RPBE//rev-vdW-DF2 gives the reaction CH2OH* → CH2* + OH* on Al-terminated D0₂₃-ZrAl3(110) an activation barrier from the adsorbed reactant of 0.74 eV.

rev-vdW-DF2 gives CCHCC* → CCHC* + C* over the Si-terminated HfSi(210) surface, axes b < c < a (remark: this method missed its lab check) an activation barrier from the adsorbed reactant of 1.27 eV.

optB88-vdW//rev-vdW-DF2 predicts that the reaction Ir(CH2CH)(C2H4)(acac)* → Ir(C2H4)(acac)* + CH2CH* on Ir(100) (acac: acetylacetonate) (remark: the same calculation in rev-vdW-DF2 missed its lab check) has an activation barrier from the adsorbed reactant of 0.83 eV.

rev-vdW-DF2 predicts that the reaction Ru(MeCp)2* → Ru(MeCp)* + (MeCp)* on Ru(0001) precovered with 7.5 NH per nm² (surface cell area 1.59 nm²) (remark: this method missed its lab check on clean surfaces' barriers; the layer has a lower arrangement that the search missed; DFT didn't follow the whole path) has an activation barrier from the adsorbed reactant of 1.95 eV and an energy of the transition state relative to the gas-phase reactant of 1.03 eV.

r2SCAN+rVV10//rev-vdW-DF2 predicts that the reaction Rh(cod)(Cp)* → Rh(Cp)* + cod* on Rh(211) precovered with 11.2 H per nm² (1.78 nm² cell, cod: 1,5-cyclooctadiene) (remark: the same calculation in rev-vdW-DF2 missed its lab check on clean surfaces' barriers; an adsorbate's ring lies on the surface, and has nearly left its metal; DFT didn't follow the whole path; the slab's lower magnetic state isn't used) has an activation barrier from the adsorbed reactant of 1.77 eV.

rev-vdW-DF2 predicts that the surface reaction Mo(NH3)(CO)6(ads) → Mo(NH3)(CO)5(ads) + CO(ads) on Mo/N-terminated β-Mo2N(001) (remark: this method missed its lab check; the path may rise further; only an estimate, as no saddle converged) has an activation barrier from the adsorbed reactant of 0.01 eV.

rev-vdW-DF2 predicts that the bond-breaking step MoO2Cl2* → MoO2Cl* + Cl* on oxygen-precovered molybdenum (110), 10.7 O nm⁻² (surface cell area 1.12 nm²) (remark: this method missed its lab check on clean surfaces' barriers; the layer rearranges into a higher form than its reference, and a lower one may exist; an adsorbed state may be short-lived; it may split as it lands; the layer has a lower arrangement that the search missed; the saddle has no imaginary mode on a rigid slab; DFT didn't follow the whole path) has an activation barrier from the adsorbed reactant of 0.10 eV.

rev-vdW-DF2 gives WBr(ad) → W(ad) + Br(ad) on the Si-terminated tetragonal WSi2(112) slab pre-dosed with 14.5 Si per nm² (surface cell area 1.24 nm²) (remark: this method missed its lab check on clean surfaces' barriers; the surface itself rearranges; the layer rearranges into a lower form than its reference; the barrier may be too high, as the path starts above the reactants' lowest state; the search may have missed a lower arrangement of the layer) an activation barrier from the adsorbed reactant of 0.73 eV.

RPBE//rev-vdW-DF2 predicts that the reaction SiH3N(CH3)2* → SiH2N(CH3)2* + H* on Si-terminated PtSi(011) (axes b < a < c) precovered with 17.7 Pt per nm² (1.58 nm² cell) (remark: an adsorbed state may be short-lived; it may split as it lands; the saddle has no imaginary mode on a rigid slab) has an activation barrier from the adsorbed reactant of 0.00 eV.

r2SCAN+rVV10//rev-vdW-DF2 gives the bond-breaking step that turns adsorbed AlCl4 into adsorbed AlCl3 plus chlorine adatom on Al/Ru-terminated RuAl(110) (remark: the same calculation in rev-vdW-DF2 missed its lab check; the slab's lower magnetic state isn't used) an activation barrier from the adsorbed reactant of 0.19 eV.

optB88-vdW//rev-vdW-DF2 predicts that the conversion of adsorbed Hf(NH3)Br to adsorbed Hf(HBr)(NH2) on the Hf/N-terminated HfN(100) surface (remark: the same calculation in rev-vdW-DF2 missed its lab check; the path's real top is probably higher; only an estimate, as no saddle converged; a reactant or product has no intact minimum) has an activation barrier from the adsorbed reactant of 1.72 eV.

RPBE//rev-vdW-DF2 gives the cleavage of AlH3Cl* into AlH2Cl* and H* on the Al/Cu-terminated (101) surface of θ-phase CuAl2 an activation barrier from the adsorbed reactant of 0.29 eV.